formula	space group	method	volume [Å³ per atom]
Ca4BiTe2Br	I4/mmm	PBEsol	31